{"formula": "rhombohedral V2Ru3Ir3", "sg": "R-3m", "case": "(1,1) superlattice", "xc": "WC", "D(E) averaged from about 0.4 eV below to about 0.4 eV above E_F [states/eV per atom]": 0.843}
{"formula": "orthorhombic Fe4Co2MnNi", "sg": "Pmmm", "case": "(1,1) superlattice", "xc": "DFT (LDA)", "remark": "doubtful", "heat of formation [eV per atom]": -0.02}
{"formula": "Nb2Mo4Co3Ru3", "sg": "Pmm2", "case": "2 + 2 superlattice", "xc": "DFT (r2SCAN)", "remark": "doubtful: it includes the strain energy of another functional's geometry", "heat of formation [eV per atom]": 0.21}
{"formula": "trigonal ordered Nb3Te0.5S0.5", "sg": "P-3", "case": "(3,3) superlattice", "xc": "hybrid DFT (HSE06)", "computed bandgap energy [eV]": 0.00}